Crystal  Symmetry  Method  ΔHf [eV/atom]
Cr2Be17  R-3m  r²SCAN  -0.07